Task: estimate the rev-vdW-DF2 result for Ag<sub>2</sub>GaSnSr (space group C2, no. 5).
Answer: DOS near E<sub>F</sub> (about ±0.4 eV) 0.423 states/eV per atom

Q: What does r2SCAN give for Hf<sub>2</sub>O<sub>8</sub>SiSn (space group I-4m2, no. 119)?
A: The density is 7.376 g cm⁻³, the mean nearest-neighbour distance is 1.834 angstrom, the cell parameter a is 6.679 angstrom, the c-axis lattice parameter is 6.377 angstrom, the avg. distance from Si to its 4 NNs is 1.644 angstrom and the avg. distance from Sn to its 4 NNs is 1.912 angstrom.

Q: What does vdW-DF-cx give for ordered Sr<sub>0.5</sub>Ca<sub>0.5</sub>O (space group P4/mmm, no. 123) (using the CaCdO<sub>2</sub> cell parameters)?
A: The theoretical minimum direct energy gap is 2.924 eV.

Q: What does PBEsol give for CdRuNiPb (space group F-43m)?
A: The DOS near E<sub>F</sub> (about ±0.2 eV) is 0.658 states/eV per atom, the average Fermi velocity is 4.024 10⁵ m/s, the VRH shear modulus G is 28.07 GPa, the E<sub>VRH</sub> is 79.12 GPa, the single-crystal elastic constant C11 is 155.5 GPa and the single-crystal elastic constant C12 is 140.9 GPa.